Simulation summary

r2SCAN+rVV10 predicts that Y2BrCl2 [C2/m] has a CBM effective mass of 1.50 m0. r²SCAN predicts that La$_{2}$TiRh$_{3}$As$_{4}$ [P$\bar{4}$m2] has an ε′(633 nm) of 2.6 and an imaginary part of the dielectric constant at a wavelength of 633 nm of 18. r²SCAN gives TlBa2YF8 [I-4m2] a distance between the nearest yttrium and fluorine atoms of 2.32 Å, a distance between the nearest barium and fluorine atoms of 2.67 Å and a distance between the nearest thallium and fluorine atoms of 2.77 Å. r²SCAN gives Rh$_{3}$PtGe$_{4}$ [Pm] a DOS at the Fermi level (SOC included) of 0.27 per eV per atom.